Computed values

Calculations on RbYMnWO6 (P21) with a test of r2SCAN's magnetic order (no splitting calculated) (remark: not an altermagnet) yield an average altermagnetic spin splitting (HSE06) of 0.000 eV.